| Formula | Space group | Method | Birefringence (extraordinary less ordinary index) |
|---|---|---|---|
| BeGa2SiN4 | I-42m | DFT-PBEsol | 0.023 |
| half-Heusler HfIrSb | - | DFT-PBEsol | 0.000 |